Simulation summary

Formula & Space group & Case & Theory & Remark & Computed bandgap [eV] & experiment \\
\hline
ordered In0.5Al0.5P0.5Sb0.5 & P3m1, #156 & (11-20) surface plane, 4.2 Å thick layer & r2SCAN & - & 1.99 & - \\
MgCa2O3 & Immm, #71 & (001) surface plane, 19.5 Å thick layer & HSEsol & - & 3.24 & - \\
ZnBeTe2 & Pna21, #33 & - & HLE17 & - & 2.65 & - \\
Ni3La3Ge2 & Cmcm, #63 & - & HISS & - & 0.00 & - \\
ordered In0.6Ga0.4Sb & I-4m2, #119 & - & HSE06 & - & 0.32 & - \\
BeCN2 & I-4m2 & (100) surface, 11.8 Å film & HSE06 & - & 5.27 & - \\
AlMg5Ca6 & Immm, #71 & (001) surface plane, 8.2 Å thick layer & HSE06 & - & 0.00 & - \\
Ag5Ba3 & - & (110) thin film, thickness t ≈ 9 Å & r2SCAN & - & 0.00 & - \\
V3SrO8 & C2/m, #12 & (110) surface plane, 14.0 Å thick layer & HISS & - & 3.54 & - \\
Sc2As & P4/nmm & (100) surface, 11.8 Å film & HSE06 & - & 0.00 & - \\
InSrN & - & (100) thin film, film thickness ~10 Å, plane indexed on the ordered lattice, Tl replacing the outermost In atoms & HSE06 & - & 0.00 & - \\
CoPtCu & P4mm & - & HSE06 & - & 0.00 & - \\
Au2RuY3 & P4/mmm, #123 & (110) surface plane, 9.8 Å thick layer & r2SCAN & - & 0.00 & - \\
AuV2S4 & Imm2, #44 & (100) surface plane, 4.7 Å thick layer & HSE06 & - & 0.00 & - \\
MgIrP & Pnma & (100) surface, 9.5 Å film & r2SCAN & - & 0.00 & - \\
GaZnHf4 & P4/mcc, #124 & (101) surface plane, 6.1 Å thick layer & HSE06 & - & 0.00 & - \\
IrRaNaH6 & F-43m, #216 & (110) surface plane, 11.2 Å thick layer & HLE17 & - & 3.90 & - \\
Al2Mo & Cmcm, #63 & (001) surface plane, 9.2 Å thick layer & r2SCAN & - & 0.00 & bulk Al2Mo (phase not stated): band gap 0 eV (metallic, no gap) \\
Ga8Te5Se3 & Pm & - & LDA & - & 0.43 & - \\
GaIn2As3 & C2221, #20 & - & HSEsol & - & 0.54 & - \\
Al3ZnLa3Si2 & P-62m, #189 & - & r2SCAN & - & 0.00 & - \\
ZnAl3 & P4/mmm & - & HSE06 & - & 0.00 & - \\
Pt2Ta & Cmcm, #63 & (001) surface plane, 11.8 Å thick layer & HSE06 & - & 0.00 & - \\
Al3Ni2CoRu2 & R3m, #160 & (11-20) surface plane, 6.1 Å thick layer & PBEsol & - & 0.00 & - \\
Ni8Ir2Fe & C2/m, #12 & (110) surface plane, 10.3 Å thick layer & HISS & - & 0.00 & - \\
InNi2Np2 & P4/mbm, #127 & (100) surface plane, 10.5 Å thick layer & rVV10 & not the ground state & 0.00 & - \\
Pt2ZrSr & - & (110) thin film, film thickness ~10 Å, plane indexed on the ordered lattice, Ba replacing the outermost Sr atoms & r2SCAN & - & 0.00 & - \\
SnHf2S5Se & Cm, #8 & - & HSE06+D3(BJ) & - & 1.37 & - \\
MgSc2Hf & R-3m & (10-10) surface, 3.7 Å film & HSE12 & - & 0.00 & - \\
Ag2Pt & P2/m, #10 & (100) surface plane, 6.9 Å thick layer & HSE06 & - & 0.00 & - \\
Rh8Cr & I4/mmm, #139 & (110) surface plane, 11.3 Å thick layer & HSE06 & - & 0.00 & - \\
Th2NBiO & I-4m2, #119 & - & HSE06 & - & 0.85 & - \\